Computed values

r²SCAN run on luzonite Ga0.75Al0.25As (P-43m, cubic), Ga-site P (P_Ga), alloy with an ordered atomic arrangement finished: Q_Bader(P), q = +2 = -0.11 e, Q_Bader(P), q = +1 = -0.02 e, Q_Bader(P), q = 0 = 0.05 e, Q_Bader(P), q = -1 = -0.24 e